Calculations on interstitial Fe next to interstitial H in diamond cubic Si (Fd-3m) (charge +1, spin 1, about Cs symmetry, nucleus: Si with 1 H at 1.72 Å, 1 Fe at 2.30 Å and 4 Si at 2.35 to 2.55 Å, 2.3 Å from the atom with the most spin) with r2SCAN on HSE06 geometries yield a local spin population from Voronoi analysis of -0.004 electrons.